Simulation summary

r²SCAN+rVV10 run on monoclinic NbTeI3 (P2/c) finished: calculated least direct gap with spin-orbit coupling = 0.68 eV
DFT (r2SCAN) run on monoclinic Ta2TeO8 (C2/m) finished: calculated least direct gap with spin-orbit coupling = 3.43 eV
r²SCAN+rVV10 run on monoclinic SnThIn2Te4 (P2/m) finished: calculated least direct gap with spin-orbit coupling = 0.45 eV
DFT (r2SCAN) run on YCuSnS3 (Ama2) finished: calculated least direct gap with spin-orbit coupling = 1.78 eV
DFT (r2SCAN) run on NaHgRhF6 (P-31c) finished: calculated least direct gap with spin-orbit coupling = 1.56 eV
r²SCAN+rVV10 run on CsMg4Sb2As (P4/mmm) finished: calculated least direct gap with spin-orbit coupling = 1.04 eV
r²SCAN+rVV10 run on monoclinic BiAcCs2Se4 (P2/m) finished: calculated least direct gap with spin-orbit coupling = 1.74 eV
r²SCAN+rVV10 run on rhombohedral Ga2BiKI6 (R3) finished: calculated least direct gap with spin-orbit coupling = 0.80 eV
r²SCAN+rVV10 run on triclinic Tl2AsHSe4 (P1) finished: calculated least direct gap with spin-orbit coupling = 1.25 eV
r²SCAN+rVV10 run on orthorhombic HgAgNa2Cl5 (Cmc2_1) finished: calculated least direct gap with spin-orbit coupling = 2.37 eV
r²SCAN+rVV10 run on rhombohedral LaI2F (R3m) finished: calculated least direct gap with spin-orbit coupling = 2.67 eV
r²SCAN+rVV10 run on orthorhombic La3AsTe6 (Cmc2_1) finished: calculated least direct gap with spin-orbit coupling = 0.85 eV
DFT (r2SCAN) run on rhombohedral CaRa2C6O6N6 (R-3) finished: calculated least direct gap with spin-orbit coupling = 5.15 eV
r²SCAN+rVV10 run on monoclinic HgCsAsSe3 (P2_1/c) finished: calculated least direct gap with spin-orbit coupling = 1.81 eV
r²SCAN+rVV10 run on monoclinic PdPbBr6 (C2/c) finished: calculated least direct gap with spin-orbit coupling = 1.03 eV
r²SCAN+rVV10 run on Pb4CdTe5 (I4/mmm) finished: calculated least direct gap with spin-orbit coupling = 0.36 eV
DFT (r2SCAN) run on monoclinic PaYSr2N4 (P2/m) finished: calculated least direct gap with spin-orbit coupling = 1.08 eV
r²SCAN+rVV10 run on orthorhombic CuY2TlTe4 (Cmcm) finished: calculated least direct gap with spin-orbit coupling = 0.99 eV
r²SCAN+rVV10 run on monoclinic Sr4GeTeI2 (P2/m) finished: calculated least direct gap with spin-orbit coupling = 0.26 eV
r²SCAN+rVV10 run on triclinic GaCuI2Br2 (P1) finished: calculated least direct gap with spin-orbit coupling = 2.04 eV
r²SCAN+rVV10 run on monoclinic lithium lead iodide (LiPbI3) (P2_1/m) finished: calculated least direct gap with spin-orbit coupling = 2.17 eV
r²SCAN+rVV10 run on tetragonal ScCs2I5 (I4mm) finished: calculated least direct gap with spin-orbit coupling = 2.65 eV
DFT (r2SCAN) run on TlIn(SeO4)2 (C2/m) finished: calculated least direct gap with spin-orbit coupling = 3.69 eV
r²SCAN+rVV10 run on RbKSnSeS2 (P-1) finished: calculated least direct gap with spin-orbit coupling = 2.46 eV
r²SCAN+rVV10 run on Tl2ZrBr2Cl4 (C2/m) finished: calculated least direct gap with spin-orbit coupling = 3.35 eV
DFT (r2SCAN) run on trigonal PdPbTeO6 (P-31c) finished: calculated least direct gap with spin-orbit coupling = 1.70 eV
r²SCAN+rVV10 run on monoclinic CdHg2GeF6 (C2/m) finished: calculated least direct gap with spin-orbit coupling = 2.74 eV
r²SCAN+rVV10 run on triclinic Bi2TlCl7 (P-1) finished: calculated least direct gap with spin-orbit coupling = 2.86 eV
DFT (r2SCAN) run on hexagonal Cs2TeF6 (P6_3mc) finished: calculated least direct gap with spin-orbit coupling = 4.68 eV
DFT (r2SCAN) run on Cs2PbV2O7 (R-3m) finished: calculated least direct gap with spin-orbit coupling = 3.43 eV
r²SCAN+rVV10 run on triclinic SnHg2Br6 (P-1) finished: calculated least direct gap with spin-orbit coupling = 2.01 eV
r²SCAN+rVV10 run on trigonal ordered RbYTe0.5Se1.5 (P3m1) finished: calculated least direct gap with spin-orbit coupling = 2.26 eV